DFT results

Hf impurity at the Σ5 (210)[001] symmetric tilt grain boundary in face-centered cubic Cu, Cu substitutional site, 1.1 Å off the boundary plane, 1 solute/0.86 nm² by DFT-r2SCAN (remark: this method missed its lab check) -> segregation energy relative to a substitutional site in bulk Cu (negative = favorable segregation) -0.13 eV